Computed values

Calculations on AlPu (P4/mmm, no. 123) with DFT (PBEsol) yield a spin polarisation near the Fermi level of 60.76 %, a shear modulus (Hill average) of 47.80 GPa, a Young's modulus (Hill average) of 112.7 GPa, a highest zone-centre vibration of the computed cell of 263.6 cm⁻¹, a largest spin moment on one atom of 4.761 μB and a Poisson's ratio (Hill average) of 0.179. With DFT (PBEsol), we obtain for KAg2PCl6 (R3) a volume of 27.0 Å³/atom. With HSE06 hybrid DFT, we obtain for MnRh4Au (P-1) a calculated band gap of 0.00 eV. Calculations on MnPb$_4$S$_2$Te$_3$ (I4mm, no. 107) with r2SCAN meta-GGA (remark: doubtful: it includes the strain energy of another functional's geometry) yield an energy of formation of -0.51 eV/atom. Calculations on Cu$_3$OPSe$_3$ (Cm, no. 8) with HSE06 hybrid DFT yield a calculated smallest direct gap of 1.560 eV. Calculations on C$_7$H$_7$ClN$_2$O (P-1, no. 2) with rVV10 (remark: doubtful) yield a mean electron mass of 2.77 m_e. With DD-RSH-CAM, we obtain for Al$_2$Hf$_2$O$_7$ (C2/m, no. 12) a calculated smallest direct gap of 7.045 eV. Calculations on FHg (F-43m, no. 216) with DFT-LDA (remark: doubtful: it includes the strain energy of another functional's geometry) yield an energy of formation of -0.89 eV/atom. Measurements on FHg (I4/mmm) find a formation enthalpy of -1.26 eV/atom (298 K). Calculations on BrCs$_2$F$_3$Pd (Amm2, no. 38) (-1.5% biaxial strain in the (001) plane) with HSE06 hybrid DFT yield a longest distance from Pd to its first shell of neighbours of 2.016 Å and a strain normal to the (001) plane of 1.798 %. With PET-OMat-S (machine-learned potential), we obtain for FeRh$_4$ (R-3m, no. 166) a volume of 13.7 Å³/atom. Calculations on O (P4$_2$/mnm, no. 136) (at 3 GPa) with HSE06+D3 (remark: doubtful: two programs disagree under rVV10) yield a volume of 14.2 Å³/atom. With r2SCAN meta-GGA, we obtain for AgPd$_2$Sn (P4/mmm, no. 123) (on the lattice of Pd2CuSn) an elastic Debye temperature of 307.4 K. With r2SCAN meta-GGA, we obtain for GeP$_4$Pb$_2$Si (I-4, no. 82) a calculated band gap of 0.18 eV. With r2SCAN meta-GGA, we obtain for CoGe$_2$NiSi$_2$ (R3m, no. 160) a volume of 13.7 Å³/atom. With DFT (PBEsol), we obtain for Sn4C5 (C2/m) a lowest optical phonon at the zone centre (negative if imaginary) of 77.70 cm⁻¹. Calculations on zinc-blende SiSn with rMS-RPBEl yield a volume of 27.7 Å³/atom.